Computed values

We ran r²SCAN on Sc3As2Te (#194) and found that its real part of the dielectric function at 633 nm is 6.9 and its Im(ε) at 633 nm is 8.0.
We ran r²SCAN on ZnRh5Y2Ge2 (#127) and found that its real part of the dielectric function at 633 nm is -2.6 and its Im(ε) at 633 nm is 22.
When MgHfFe4 (F-43m) is calculated with r²SCAN, the real part of the dielectric function at 633 nm is -2.6 and the Im(ε) at 633 nm is 20.
We ran r²SCAN on InAu3Y2 (#69) and found that its real part of the dielectric function at 633 nm is -1.5 and its Im(ε) at 633 nm is 12.
We ran r²SCAN on CoFe3Sc2 (#166) and found that its real part of the dielectric function at 633 nm is -7.2 and its Im(ε) at 633 nm is 23.
When Co3Ni3Se8 (#166) is calculated with r²SCAN, the real part of the dielectric function at 633 nm is 1.8 and the Im(ε) at 633 nm is 19.
When Ba4SbP (P4/mmm) is calculated with r²SCAN+rVV10, the real part of the dielectric function at 633 nm is 6.4 and the Im(ε) at 633 nm is 4.0.
We ran r²SCAN+rVV10 on Ag3Br3F (#63) and found that its real part of the dielectric function at 633 nm is 1.5 and its Im(ε) at 633 nm is 0.90.
When Ga2CuNi2 (#127) is calculated with r²SCAN, the real part of the dielectric function at 633 nm is 5.5 and the Im(ε) at 633 nm is 20.
When FeMoV2 (#123) is calculated with r²SCAN, the real part of the dielectric function at 633 nm is 7.9 and the Im(ε) at 633 nm is 33.
When Zr4NbRh3 (P4/mmm) is calculated with r²SCAN, the real part of the dielectric function at 633 nm is -6.8 and the Im(ε) at 633 nm is 21.
We ran r²SCAN+rVV10 on Ag3MgBa2Sb4 (#115) and found that its real part of the dielectric function at 633 nm is 11 and its Im(ε) at 633 nm is 9.2.
When La4Rh3 (R-3m) is calculated with r²SCAN, the real part of the dielectric function at 633 nm is 1.7 and the Im(ε) at 633 nm is 18.
When Ga2In4Ca (#125) is calculated with r²SCAN, the real part of the dielectric function at 633 nm is -3.8 and the Im(ε) at 633 nm is 38.
When Zn2Pt3Ba3 (#63) is calculated with r²SCAN, the real part of the dielectric function at 633 nm is 1.4 and the Im(ε) at 633 nm is 13.
We ran r²SCAN+rVV10 on V2NiS6 (#12) and found that its real part of the dielectric function at 633 nm is 11 and its Im(ε) at 633 nm is 12.
When Zn6CuZr2 (#164) is calculated with r²SCAN, the real part of the dielectric function at 633 nm is -4.7 and the Im(ε) at 633 nm is 15.
When RuCoSc6 (#139) is calculated with r²SCAN, the real part of the dielectric function at 633 nm is 5.2 and the Im(ε) at 633 nm is 16.
When PtLa4Te3 (#65) is calculated with r²SCAN+rVV10, the real part of the dielectric function at 633 nm is 2.9 and the Im(ε) at 633 nm is 3.9.
When SnInCa2N (#123) is calculated with r²SCAN, the real part of the dielectric function at 633 nm is -0.80 and the Im(ε) at 633 nm is 23.
When Co2TaHf2 (#71) is calculated with r²SCAN, the real part of the dielectric function at 633 nm is -1.8 and the Im(ε) at 633 nm is 26.
We ran r²SCAN on Au2AgSc3 (#123) and found that its real part of the dielectric function at 633 nm is -3.0 and its Im(ε) at 633 nm is 5.6.
When Zn3Au4Hf (#123) is calculated with r²SCAN, the real part of the dielectric function at 633 nm is -7.4 and the Im(ε) at 633 nm is 15.
When SnNiLa3 (#194) is calculated with r²SCAN, the real part of the dielectric function at 633 nm is -2.6 and the Im(ε) at 633 nm is 23.
When EuMnBi2 (I4/mmm) is calculated with r²SCAN+rVV10, the real part of the dielectric function at 633 nm is 4.7 and the Im(ε) at 633 nm is 11.
When Au2Hf (#139) is calculated with r²SCAN, the real part of the dielectric function at 633 nm is 9.9 and the Im(ε) at 633 nm is 14.
When Zn2Ir4MgGe (#123) is calculated with r²SCAN, the real part of the dielectric function at 633 nm is 2.9 and the Im(ε) at 633 nm is 14.
When Au2RuY5 (#55) is calculated with r²SCAN, the real part of the dielectric function at 633 nm is -0.71 and the Im(ε) at 633 nm is 15.
When W3BC (#63) is calculated with r²SCAN, the real part of the dielectric function at 633 nm is -1.8 and the Im(ε) at 633 nm is 25.
We ran r²SCAN on La2Rh (Pnma) and found that its real part of the dielectric function at 633 nm is 3.1 and its Im(ε) at 633 nm is 21.
When Ba2Mg6Zn3 (P-62m) is calculated with r²SCAN, the real part of the dielectric function at 633 nm is -10 and the Im(ε) at 633 nm is 7.7.
We ran r²SCAN on Ag2CuSc3 (#123) and found that its real part of the dielectric function at 633 nm is -2.5 and its Im(ε) at 633 nm is 7.0.